Computed values

Eu₂SiO₄ (europium orthosilicate) (space group P2₁/m) by GGA-PBE -> mass density 6.15 g/cm³, cohesive energy Ec 5.89 eV/atom, density of states at the Fermi level 0.13 per eV per atom [experiment: Eu2SiO4 (monoclinic, P21/c): density = 6.67 g/cm³ (single crystal, 293 K)]
B4 Mn1 N1 O6 (space group I4̄m2) by r²SCAN -> volume per atom 8 Å³ per atom
Ta6Ni6Os8Be9 (space group Fm-3m) by the learned potential PET-OMATPES, at its own relaxed structure and not DFT's -> mean atomic volume of the MLFF-optimized structure 12.26 Å³ per atom, formation energy ΔEf with structures relaxed and evaluated by a machine-learned interatomic potential -0.266 eV/atom, energy relative to competing phases from a machine-learning potential at its own optimized geometries 205 meV/atom
Na6MnCl8 (space group Fm-3m) by GGA-PBE -> mass density 2.18 g/cm³, energy above the convex hull of competing phases -2 meV/atom, cohesive energy Ec 3.16 eV/atom